Computed values

Task: estimate the PBE+D3(BJ) result for tetragonal MgSnO$_2$ [No. 129].
Answer: orientationally averaged effective hole mass (harmonic average) 0.711 mₑ

Q: What does r2SCAN+D3(BJ) give for monoclinic In$_2$GaAlN$_4$ [No. 8]?
A: The orientationally averaged effective hole mass (harmonic average) is 0.325 mₑ.

Q: What does DFT-PBE give for monoclinic NaLi$_2$Bi$_3$S$_6$ [No. 12] (+3% biaxial strain in the (010) plane) (remark: doubtful)?
A: The orientationally averaged effective hole mass (harmonic average) is 0.648 mₑ.

Q: What does PBE+D3(BJ) give for rhombohedral In$_2$Ga$_2$SSe$_3$ [No. 160]?
A: The orientationally averaged effective hole mass (harmonic average) is 0.157 mₑ.

Task: estimate the DFT-PBE result for trigonal YScAlN$_3$ [No. 156] (-0.8% uniaxial strain along [1-100]).
Answer: orientationally averaged effective hole mass (harmonic average) 0.430 mₑ, total energy per atom referenced to zero strain 0.640 meV atom⁻¹ and σ (uniaxial, tension positive) -2.138 GPa

Q: What does DFT-PBE give for tetragonal perovskite strontium zirconium oxide (-3% uniaxial strain along [110], other dimensions held) (remark: doubtful)?
A: The orientationally averaged effective hole mass (harmonic average) is 0.773 mₑ.

Task: estimate the DFT-PBEsol result for CsInO2 [P63/mmc] (at 16 GPa).
Answer: orientationally averaged effective hole mass (harmonic average) 1.012 mₑ

Task: estimate the MS2 result for orthorhombic ordered Ta$_{0.25}$Nb$_{0.75}$N [No. 25].
Answer: orientationally averaged effective hole mass (harmonic average) 0.204 mₑ

Q: What does PBE+U give for monoclinic NbVO$_5$ [No. 8]?
A: The orientationally averaged effective hole mass (harmonic average) is 2.151 mₑ.

Task: estimate the rVV10 result for hexagonal boron nitride [No. 194] (-0.5% biaxial strain in the (0001) plane) (remark: doubtful).
Answer: orientationally averaged effective hole mass (harmonic average) 1.159 mₑ

Q: What does DFT-PBEsol give for MgTa2O6 [P-421m]?
A: The orientationally averaged effective hole mass (harmonic average) is 2.165 mₑ and the relative energy E$_{rel}$ (reference: P42/mnm ordering) is 21.92 meV atom⁻¹.

Q: What does DFT (LDA) give for In2Al3N5 [R-3m] (-1.2% biaxial strain in the (0001) plane)?
A: The orientationally averaged effective hole mass (harmonic average) is 0.710 mₑ.

Task: estimate the TPSS result for monoclinic ordered AlAs$_{0.875}$Sb$_{0.125}$ [No. 6] (+2.4% uniaxial strain along [010]).
Answer: orientationally averaged effective hole mass (harmonic average) 0.323 mₑ

Task: estimate the PBE+D3(BJ) result for CuAlBr4 [C2/m] (remark: doubtful).
Answer: orientationally averaged effective hole mass (harmonic average) 2.104 mₑ

Q: What does PBE+D3(BJ) give for hexagonal ordered In$_{0.5}$Ga$_{0.5}$S [No. 187]?
A: The orientationally averaged effective hole mass (harmonic average) is 0.350 mₑ.

Q: What does DFT (LDA) give for TiSi3O8 [P3m1] (+4.5% biaxial strain in the (10-10) plane)?
A: The orientationally averaged effective hole mass (harmonic average) is 1.379 mₑ.

Q: What does PBE+D3 give for cubic ordered Sn$_{0.75}$Si$_{0.25}$C [No. 215] (+1.6% biaxial strain in the (001) plane, other dimensions held)?
A: The orientationally averaged effective hole mass (harmonic average) is 0.513 mₑ, the total energy per atom referenced to zero strain is 7.475 meV atom⁻¹ and the direction-averaged in-plane stress σ$_{ip}$ (positive for tension) is 4.898 GPa.

Task: estimate the mBJ result for monoclinic In$_2$GaAlS$_5$O [No. 8] (-3.6% uniaxial strain along [010], other dimensions held) (remark: doubtful).
Answer: orientationally averaged effective hole mass (harmonic average) 0.757 mₑ

Task: estimate the DFT-r2SCAN result for hexagonal zinc(II) oxide [No. 186].
Answer: orientationally averaged effective hole mass (harmonic average) 0.538 mₑ, polycrystalline shear modulus in the Voigt-Reuss-Hill approximation 41.49 GPa, Young's modulus E in the Hill approximation 114.0 GPa, elastic stiffness coefficient c$_{11}$ 209.6 GPa and elastic stiffness coefficient c$_{12}$ 133.3 GPa
In experiments on ZnO (hexagonal, P63mc), the shear modulus is 45 GPa (293 K, polycrystal average from single-crystal data) and the Young's modulus is 122 GPa (polycrystal, 293 K). In experiments on ZnO (wurtzite, P63mc), the hole mass is 0.59 m_e.

Q: What does r2SCAN+D3(BJ) give for monoclinic germanium(IV) bromide [No. 14] (remark: doubtful)?
A: The orientationally averaged effective hole mass (harmonic average) is 3.195 mₑ.

Task: estimate the DFT (LDA) result for Al3B3N5As [Amm2] (remark: doubtful).
Answer: orientationally averaged effective hole mass (harmonic average) 1.107 mₑ

Q: What does MS2 give for TiSiO4 [I-4] (remark: doubtful)?
A: The orientationally averaged effective hole mass (harmonic average) is 1.675 mₑ.

Task: estimate the rSCAN result for LuZrNO2 [Pmma].
Answer: orientationally averaged effective hole mass (harmonic average) 0.536 mₑ

Q: What does DFT (LDA) give for orthorhombic GaY$_2$BN$_4$ [No. 25]?
A: The orientationally averaged effective hole mass (harmonic average) is 0.275 mₑ.